DFT results

At the r2SCAN level, Y2Pt4AlSn3 (P-4m2) shows an average atomic basin volume of yttrium from Bader analysis of 16.9 Å^3, an average atomic basin volume of platinum from Bader analysis of 27.1 Å^3, an average atomic basin volume of aluminum from Bader analysis of 8.1 Å^3 and an average atomic basin volume of tin from Bader analysis of 19.4 Å^3. According to r2SCAN+U, Cs2PaNp3O12 (#2) has an average atomic basin volume of cesium from Bader analysis of 41.8 Å^3, an average atomic basin volume of protactinium from Bader analysis of 16.0 Å^3, an average atomic basin volume of neptunium from Bader analysis of 14.6 Å^3 and an average atomic basin volume of oxygen from Bader analysis of 17.1 Å^3.